1. RaOs2O6 (#63): r2SCAN largest atomic moment 0.89 μB, magnetisation 0.00 T, lead of parallel spins over the best other order -147.6 meV per magnetic atom